DFT results

compound & symmetry & method & result \\
\hline
RbCuTiSe2S & Cmcm, #63 & r2SCAN meta-GGA & mean Bader basin volume (Rb) 26.2 Å³; mean Bader basin volume (Cu) 12.6 Å³; mean Bader basin volume (Ti) 9.8 Å³; mean Bader basin volume (Se) 31.9 Å³; mean Bader basin volume (S) 24.2 Å³ \\
Li2AgBiI6 & R3, #146 & r²SCAN+rVV10 & mean Bader basin volume (Li) 4.2 Å³; mean Bader basin volume (Ag) 21.2 Å³; mean Bader basin volume (Bi) 24.6 Å³; mean Bader basin volume (I) 46.8 Å³ \\